Calculated properties

PBEsol gives the band of the O-H stretch of OH bonded to Hf and In (one mode per cell) at the reacting site after the step O-H* + HfCl4 → O-HfCl3* + HCl on hydroxylated bixbyite-phase In<sub>2</sub>O<sub>3</sub>(111) with 3.4 × 10¹⁴ bridging OH per cm² (simulation cell of 1.8 nm²) (remark: not checked against measurements; the product may have lower forms) an infrared intensity (per cell, field normal to the surface) of 0.5 km/mol.

r²SCAN+rVV10 predicts that the ligand transfer F* + Zn(C2H5)2 → C2H5* + ZnF(C2H5), which hands C2H5 to a top Hf atom (originally bonded to 5 F and 1 O) on am-HfO<sub>2</sub> with 6.7 F per nm² of surface (cell area 1.19 nm²) (remark: not checked against measurements; one patch of a glass that a learned potential made; the surface is metastable, as it has a lower form) has an adsorption energy before reaction (negative if bound) of -1.21 eV, a reaction energy (from the separated reactants to the separated products) of 1.04 eV, a reaction energy (from the separated reactants to the adsorbed products, before desorption) of -0.24 eV and a desorption energy of the gaseous product of 1.28 eV.

r²SCAN+rVV10 gives O3 adsorbed on bare Al(111) (coverage 0.91 per nm², intact) (remark: this method missed its lab check; a lower site may have been missed; at best metastable, as a reacted form is lower in r2SCAN+rVV10) an adsorption energy (negative if bound) of -4.38 eV.

r²SCAN-D4//ωB97X-D3(BJ) predicts that the gas-phase ion-pair formation e⁻ + SnH3(OSiMe3) → SnH3⁻ + OSiMe3⁺ (rearranged) + e⁻ (remark: not checked against measurements) has a thermochemical threshold energy at 0 K of 8.12 eV.

r²SCAN+rVV10 predicts that OsO4 adsorbed on hydroxylated α-Al2O3(0001), with 15.3 bridging OH per nm² (coverage 0.73 per nm², intact) has a deformation energy of the surface of 0.11 eV, a deformation energy of the adsorbate of 0.20 eV, an interaction energy of the deformed adsorbate and surface of -1.01 eV, a nonlocal dispersion term of the adsorption energy of -0.31 eV, a zero-point energy change on adsorption of 0.03 eV and a highest harmonic wavenumber of the adsorbate of 1007 cm-1.

optB88-vdW on rev-vdW-DF2 geometries gives an ordered monolayer of the phosphonic acid C4H11O3P (R-PO(OH)2 → RPO3* + H2, R = butyl) on bare Mo(110) substrate (remark: this kind of calculation missed its lab check) a packing density with the lowest energy per molecule (out of 3.58, 4.09 and 4.77) of 3.58 molecules/nm².

optB88-vdW//rev-vdW-DF2 predicts that CH<sub>3</sub>O adsorbed on Ni-terminated δ-Ni<sub>2</sub>Si(100) (axes b < a < c) (remark: the same calculation in rev-vdW-DF2 missed its lab check) has a formation energy (against CH4(g), H2O(g) and H2(g)) of 0.23 eV.

r²SCAN+rVV10 predicts that a freestanding (100)-oriented ZrO<sub>2</sub> thin film 6 cation layers thick, cut from the ferroelectric orthorhombic Pca2_1 phase (biaxially strained by +1.5%, bare surfaces, polar axis [001]) (remark: not checked against measurements; it may have no barrier to the lower form; only metastable) has a spacing between cation layers 1 and 2 (counted from the surface, mean of both faces) of 2.641 Å, a spacing between cation layers 2 and 3 (counted from the surface, mean of both faces) of 2.634 Å and a spacing between cation layers 3 and 4 (counted from the surface, mean of both faces) of 2.628 Å.

B3LYP-D4/C-PCM with no outer waters gives [GeF<sub>4</sub>]2- (solvent: water) (SS-4 geometry, singlet spin state) a shortest bond length from Ge to F of 1.898 Å and a longest bond length from Ge to F of 2.109 Å.

a collision-limit estimate on CCSD(T)//PBE0-D3(BJ) predicts that the gas-phase reaction InF3(NMe3) → InF3 + NMe3 (remark: not checked against measurements) has a log10 of an upper bound on the high-pressure rate constant in s⁻¹ (200 °C) of -0.7, a log10 of an upper bound on the high-pressure rate constant in s⁻¹ (300 °C) of 2.6 and a log10 of an upper bound on the high-pressure rate constant in s⁻¹ (400 °C) of 4.9.

HSE06-D3(BJ)//r²SCAN+rVV10 predicts that the reaction Mg* + Hacac(g) → Mg(acac)* + H* (on O) at a top Mg atom (originally bonded to 5 O) on pristine MgO(100) surface (cell area 1.41 nm²) (remark: not checked against measurements) has a reaction energy of the ligand's uptake of -1.59 eV.

PBEsol gives Ag<sub>7</sub>Ca<sub>2</sub> (space group Cmcm) (crystal structure from r2SCAN, cell edges b, a, c in order of increasing length) a product ρλ of resistivity and mean free path (constant mean free path, along a) of 18.2 ×10⁻¹⁶ Ω m², a product ρλ of resistivity and mean free path (constant mean free path, along b) of 18.5 ×10⁻¹⁶ Ω m², a product ρλ of resistivity and mean free path (constant mean free path, along c) of 14.4 ×10⁻¹⁶ Ω m² and a product ρλ of resistivity and mean free path (constant mean free path, from the conductivity's mean over directions) of 16.8 ×10⁻¹⁶ Ω m².

r2SCAN predicts that TiSi<sub>2</sub> (space group Fddd) (C54 structure, axes b < a < c, in biaxial tension in (010), equal strains in the plane, free along its normal) has a biaxial modulus (at small strain) of 386 GPa.

HSE06 gives In-site Au in GaInZnO<sub>4</sub> (space group R3m) (remark: a charge may not be stable) a zero phonon line (electron capture at charge +1) of 1.55 eV, a relaxation energy (electron capture at charge +1) of 1.26 eV, a mean phonon energy (electron capture at charge +1) of 53 meV, a lower bound on the Huang Rhys factor (electron capture at charge +1) of 23.7 and a classical barrier to nonradiative capture (electron capture at charge +1) of 0.02 eV.

ωB97X-D3(BJ) gives gaseous V(NEtMe)2⁺ (triplet, cation of: bis(ethylmethylamido)vanadium) a Hirshfeld charge on the V atom of 0.53 e, a Hirshfeld charge on each ethylmethylamido ligand of 0.24 e, a Hirshfeld spin population on the V atom of 2.00 and a Hirshfeld spin population on each ethylmethylamido ligand of 0.

r²SCAN+rVV10 gives the reaction Y* + 3 F* + 2 pyridine(g) → Y vacancy + YF3(py)2(g) (py = pyridine) at a top Y atom (originally bonded to 8 F) on YF3(010) (1.66 nm² cell) (remark: not checked against measurements) an overall reaction energy per atom removed of 3.97 eV.

LAK with a full core hole on r²SCAN geometries predicts that an O atom (neighbours Ga at 1.86 Å (which has 4 O), Ga at 1.96 Å (4 O), In at 2.27 Å (5 O), In at 2.57 Å (6 O); 2.08 Å from the defect) at an O vacancy (charge 0; the missing O was bonded to 1 In, 2 Ga and 1 Zn; nearest metals In at 1.7 Å, Ga at 2.0 Å, Zn at 2.1 Å, Ga at 2.2 Å and In at 3.7 Å) in amorphous 3:1:2 indium-gallium-zinc oxide (remark: such values missed their lab check; a learned potential made the glass; it may ionize in a larger cell) has a shift of the onset of the O K-edge absorption (relative to the same atom without the defect) of -0.24 eV and a shift of the centroid of the O K-edge absorption (relative to the same atom without the defect) of -0.39 eV.

HSE06 predicts that W-site Ca in 2H-WSe<sub>2</sub> has a distance from the Ca atom to its nearest neighbour, Se (charge 0) of 2.68 Å, a displacement of the Ca atom from the lattice site (charge 0) of 0.03 Å, a distance from the Ca atom to its nearest neighbour, Se (charge -1) of 2.69 Å and a displacement of the Ca atom from the lattice site (charge -1) of 0.02 Å.

LDA predicts that Mo-doped polar orthorhombic (Pca2_1) ZrO<sub>2</sub> with Mo on 6.25% of the cation sites and compensating vacancies on 3.12% of the cation sites (σ = 0, Zr<sub>29</sub>Mo<sub>2</sub>O<sub>64</sub> SQS (one configuration), homogeneous P reversal through P4_2/nmc) (remark: the same calculation in r2SCAN+rVV10 missed its lab check; real films switch at far lower fields) has an intrinsic coercive field from the path's steepest slope (forward) of 11.4 MV/cm and an intrinsic coercive field from the path's steepest slope (backward) of 9.0 MV/cm.

transition-state theory on CCSD(T)//PBE0-D3(BJ) gives the gas-phase reaction Al(iBu)3 + HF → Al(iBu)2F + isobutane (remark: not checked against measurements; the reactants first form a complex; the barrier from the reactants' complex may be much higher) a log10 of the rate per molecule in s⁻¹ under 100 Pa of the co-reactant (200 °C) of 5.0, a log10 of the rate per molecule in s⁻¹ under 100 Pa of the co-reactant (300 °C) of 4.6 and a log10 of the rate per molecule in s⁻¹ under 100 Pa of the co-reactant (400 °C) of 4.4.

transition-state theory on r²SCAN+rVV10 gives the reaction HfCp(NMe2)3 → Hf(C5H5)(NMe2)2* + NMe2* (HfCp(NMe2)3 = (cyclopentadienyl)tris(dimethylamido)hafnium) at a full inhibitor layer of HCOOH (bound by HCOOH → CHO2* + ½ H2; 7.4 per nm²) on clean tungsten (110) surface (in-plane cell area 1.48 nm², pressure of the gas 10 Pa) (remark: not checked against measurements; from a constrained structure, not a true saddle; the final products' energy is unknown; the inhibitors move aside, over an unknown barrier; with estimated vibrations) a log10 of the net rate per site in s⁻¹, ignoring competing reactions (150 °C) of -52.1, a log10 of the net rate per site in s⁻¹, ignoring competing reactions (250 °C) of -43.5 and a log10 of the net rate per site in s⁻¹, ignoring competing reactions (350 °C) of -37.6.

ωB97M-V//ωB97X-D3(BJ) predicts that the gas-phase dissociative electron attachment e⁻ + ZnCl2(py) → ZnCl(py)⁻ (as loosely held pieces) + Cl (py: pyridine) (remark: not checked against measurements) has a thermochemical threshold energy at 0 K of 2.96 eV.

ωB97M-V/C-PCM//B3LYP-D4 predicts that the oxidation of the Si-Si bond in the SiGe cluster model SiH<sub>2</sub>(OH)-Si(SiH<sub>3</sub>)(GeH<sub>3</sub>)<sub>2</sub> by aqueous H<sub>2</sub>O<sub>2</sub> (extra explicit H2O: 3, etchant: 1 mol/L, reaction type: multistep oxidation) (remark: this method missed its lab check) has a Gibbs energy barrier at 25 °C (largest rise from the reactants or any minimum reached first) of 90.5 kJ/mol and a log10 of the Eyring rate per bond in s⁻¹ (25 °C, 1 mol/L of etchant) of -3.1.

HSE06 predicts that a Si dangling bond (backed by three Si, a centre of the Pb family) near the interface of interface between SiO<sub>2</sub> and Si(110) (1.0 Å from interface 1 on the Si side) (remark: one site in one model; this method missed its lab check) has an isotropic Si-29 hyperfine coupling of the atom with the most spin (charge state 0) of -249.6 MHz.